First-principles data

According to r²SCAN+rVV10, CuMg2InSe4 (space group I-42m) has a shear modulus of 19 GPa and a Young's modulus of 51 GPa.
At the DFT (r2SCAN) level, AgAl5S8 (space group F-43m) shows a shear modulus of 36 GPa and a Young's modulus of 97 GPa.